{"formula": "ClRb", "sg": "Fm-3m", "case": "at the lattice parameters of CsCl", "xc": "PET-MAD-S 1.6 (machine-learned potential)", "remark": "without LO-TO splitting", "highest Γ-point phonon frequency [cm-1]": 76, "measured": "unstrained ClRb (NaCl structure, Fm-3m): zone-centre TO phonon 124 cm⁻¹ (80 K, inelastic neutron scattering)"}